DFT results

| Crystal | Space group | Method | Remark | Enthalpy of formation [eV/atom] |
|---|---|---|---|---|
| hexagonal RbYTe2 | P63/mmc, hexagonal | LDA | - | -1.42 |
| LiZrRhSn | F-43m | LDA | - | -0.83 |
| hexagonal SrPt3Sn2 | P6/mmm, hexagonal | PBEsol | - | -0.63 |
| orthorhombic Mo3Ru2Cu3 | Amm2, orthorhombic | PBEsol | - | 0.26 |
| MgCdHg3S5 | R3m | LDA | - | -0.58 |
| MnFePt4Ni4 | P2/m | r²SCAN+rVV10 | not the ground state | -0.05 |
| Ti4PtAg | P4/mmm | PBEsol | - | -0.38 |
| tetragonal ScZrO | P4/nmm, tetragonal | r²SCAN | - | -2.10 |
| Ta2Nb3VAsP5 | Cm | HSE06 | doubtful: it includes the strain energy of another functional's geometry | -1.04 |
| orthorhombic Ba2AlSi3 | Imm2, orthorhombic | HSE06 | doubtful: it includes the strain energy of another functional's geometry | -0.32 |
| hexagonal ScZrZn6 | P-6m2, hexagonal | r²SCAN+D3(BJ)-ATM | - | -0.33 |
| tetragonal Sc3Zn2Sn | P4/mmm, tetragonal | r²SCAN+SOC | - | -0.48 |
| orthorhombic Ca6SiGeO2 | Imm2, orthorhombic | HSE06 | - | -1.55 |
| CsCl-type VRu | - | r²SCAN | - | -0.29 |
| orthorhombic LiAgCu | Imm2, orthorhombic | SOGGA | - | -0.01 |
| Sr7CaP4 | R3m | r²SCAN+D3(BJ) | - | -1.01 |
| tetragonal Y2ZnAl | P4/mmm, tetragonal | SCAN | doubtful: it includes the strain energy of another functional's geometry | -0.46 |
| rhombohedral Ba2AuO2Cl | R-3m, rhombohedral | N12 | doubtful: it includes the strain energy of another functional's geometry | -2.03 |
| CaAgBiO4 | I-4 | PBEsol | - | -1.10 |
| orthorhombic Sr2Y2AgAuSe2Te4 | Amm2, orthorhombic | HSE06 | doubtful: it includes the strain energy of another functional's geometry | -1.49 |
| Ba5V4O15 | P-3m1 | PBEsol | - | -2.79 |
| orthorhombic TaVCN | Imm2, orthorhombic | HSE06 | doubtful: it includes the strain energy of another functional's geometry | -0.69 |
| Y2BiSbO8 | Cmmm | LDA | - | -2.51 |
| orthorhombic InGa3Sb3As | Pmm2, orthorhombic | PBEsol | - | -0.12 |
| TaMo2 | P4/nmm | OFR2 | doubtful: it includes the strain energy of another functional's geometry | -0.10 |
| cubic TiAuZnAl | F-43m, cubic | OFR2 | - | -0.28 |
| rhombohedral Na2LiInCl6 | R3, rhombohedral | LDA | - | -1.83 |
| La3InO | P4/mmm | MACE-MPA-0 (machine-learned potential) | - | -1.39 |
| tetragonal BaZnSi3 | I-4m2, tetragonal | PET-MAD-S 1.6 (machine-learned potential) | - | -0.20 |
| ScGeTe | P4/nmm | PBEsol | - | -0.87 |
| tetragonal CaCd2GeSi | I4mm, tetragonal | OFR2 | doubtful: it includes the strain energy of another functional's geometry | -0.21 |
| orthorhombic CsKAgSb | Ama2, orthorhombic | HSE06 | - | -0.44 |